Calculated properties

Task: estimate the LDA result for a two-dimensional crystal of NbWSn₂S₈ in Cm (1 layer) (remark: doubtful: it includes the strain energy of another functional's geometry).
Answer: formation enthalpy -0.48 eV atom⁻¹

Q: What does PBEsol give for a tin dopant on a bismuth site (Sn_{Bi}) (site 1 of 2) in ScBi₂AlO₆ in R3 (1 in 6)?
A: The a-axis length is 5.512 Å, the lattice parameter c is 13.83 Å, the average of the 6 shortest interatomic distances from the doping site is 2.293 Å and the relative change in volume per atom is -0.805 %.

Task: estimate the PBE+D3 result for a neutral indium vacancy defect (Vac_{In}) (site 1 of 4) in In₄AlAs₅ in Cm (30-atom cell) (remark: doubtful: the moment doesn't fit the electron count, so bands are partly filled on this k-mesh).
Answer: total magnetization of the cell 0.678 Bohr magnetons and maximum atom-resolved spin moment 0.221 Bohr magnetons

Q: What does r2SCAN+rVV10 give for the wurtzite indium mononitride(10-10) surface (9.2 Å film) (remark: doubtful: it includes the strain energy of another functional's geometry)?
A: The specific surface energy is 1.62 J/m^2.

Task: estimate the rev-vdW-DF2 result for In₃AlP₂As₂ in Pm.
Answer: V/N 26.4 Å^3/atom

Q: What does LDA give for yttrium orthoniobate in P2/c (remark: doubtful: it includes the strain energy of another functional's geometry)?
A: The formation enthalpy is -3.62 eV atom⁻¹.

Q: What does MACE-MPA-0 (machine-learned potential) give for CoCuSi₂ in Pmn2₁ (remark: without LO-TO splitting)?
A: The highest phonon wavenumber at q = 0 (without LO–TO splitting) is 345 cm^-1.

Task: estimate the PBEsol result for the TaNbC₂(10-10) surface in P-3m1 (16.2 Å film).
Answer: work function Φ 4.67 eV

Q: What does PBE give for the (100) surface of Ga2AlP3 in I-4m2 (7.7 Å film) (remark: doubtful: it includes the strain energy of another functional's geometry)?
A: The specific surface energy is 0.79 J/m^2.

Q: What does MACE-MPA-0 (machine-learned potential) give for the CrSi2-type tantalum digermanide(0001) surface (11.2 Å film)?
A: The specific surface energy is 1.47 J/m^2.

Task: estimate the PBE result for a neutral C-on-Ge antisite in Pb3SiGe2C6 in P31m (36-atom cell, from the pure elements).
Answer: defect formation enthalpy ΔH_f 4.40 eV

Q: What does PBE give for a neutral germanium vacancy defect (Vac_{Ge}) (site 4 of 4) in Ge₄SSe₂Te in R3m (32-atom cell)?
A: The average outward relaxation of the first-neighbor shell around the defect is 0.103 Å and the displacement d_max of the most displaced host atom is 0.459 Å.

Task: estimate the r2SCAN result for the (100) surface of HfGeO4 in Cmmm (9.7 Å film).
Answer: electron affinity χ 6.79 eV

Task: estimate the EAM (force field) result for the (110) surface of CoCu2 in C2/m (7.1 Å film).
Answer: specific surface energy 1.98 J/m^2

Task: estimate the SCAN result for a sheet of Ga4Se3S (remark: doubtful).
Answer: electron affinity χ 3.72 eV

Task: estimate the LDA result for a neutral zirconium vacancy defect (Vac_{Zr}) in zinc zirconate in R3c (40-atom cell).
Answer: total magnetization of the cell 0.000 Bohr magnetons and maximum atom-resolved spin moment 0.000 Bohr magnetons

Q: What does PBEsol+D3(BJ) give for a sheet of Sb2Te3 in R-3m (2 layers)?
A: The ionization potential (IP) is 4.54 eV.

Task: estimate the rev-vdW-DF2 result for a two-dimensional crystal of Sn₂SSe in P2₁/m (1 layer).
Answer: energy of cleavage 0.50 J/m^2

Task: estimate the PBEsol result for the (100) surface of K5Ba2Sb3 in I4/mmm (8.7 Å film).
Answer: specific surface energy 0.35 J/m^2

Q: What does LDA give for the face-centered cubic elemental ruthenium(111) surface (17.6 Å film) (remark: doubtful: it includes the strain energy of another functional's geometry)?
A: The specific surface energy is 2.85 J/m^2.

Q: What does PBE give for a sheet of HfZrP2Cl2 in Pm (1 layer)?
A: The calculated energy gap is 2.06 eV.

Task: estimate the r2SCAN result for the In₂BAs₃(100) surface in Imm2 (3.9 Å film).
Answer: calculated energy gap 1.51 eV

Q: What does PBEsol give for the (100) surface of YAl2N3 in P21/m (11.1 Å film)?
A: The ionization potential (IP) is 2.90 eV.

Q: What does PBE give for La₂Y₂ScAl₃O₁₂ in P-4?
A: The hole effective mass m_h* harmonically averaged over directions is 1.088 m₀.